{"formula": "HfAuCuZn", "sg": "F-43m, cubic", "xc": "optB86b-vdW", "volume per atom [Å³/atom]": 16}
{"formula": "BaAl5", "sg": "P6/mmm, hexagonal", "xc": "PBEsol", "volume per atom [Å³/atom]": 22}